At the r²SCAN+rVV10 level, the reaction O-H* + MoO2Cl2 → O-MoO2Cl* + HCl at a full inhibitor layer of benzoic acid (bound by PhCOOH + OH* → C7H5O2* + H2O; 3.4 per nm²), less one molecule per cell, on OH-terminated amorphous SiO2 (4.1 OH nm⁻²) (simulation cell cross-section 1.45 nm²) (remark: one patch of a glass that a learned potential made; the slab has a lower form) shows a reacting H-Cl distance at the transition state of 1.36 Å, a reacting Mo-O distance at the transition state of 2.04 Å, a reacting O-H distance at the transition state of 1.54 Å and a reacting Mo-Cl distance at the transition state of 2.70 Å.